First-principles data

We ran r2SCAN on CsGeSbBr<sub>6</sub> (P312, trigonal) and found that its K<sub>0</sub> is 12 GPa. When Nb<sub>3</sub>W<sub>2</sub> (I4/mmm, tetragonal) is calculated with PET-MAD-S 1.6 (machine-learned potential), the K<sub>0</sub> is 151 GPa. When C<sub>10</sub>H<sub>6</sub>Br<sub>6</sub>N<sub>2</sub>O<sub>2</sub> (P-1, triclinic) is calculated with rVV10 (remark: without LO-TO splitting), the top zone-centre optical mode is 3378 cm⁻¹. We ran r2SCAN on Cd<sub>2</sub>ZnSSe<sub>2</sub> (Cmc2<sub>1</sub>, orthorhombic) (uniaxial strain ε = +1.2% along [100]) and found that its direction-averaged hole mass m<sub>h</sub> (harmonic mean) is 0.331 m0, its strain energy E<sub>s</sub> is 0.508 meV/atom and its uniaxial tensile stress (negative in compression) is 0.665 GPa.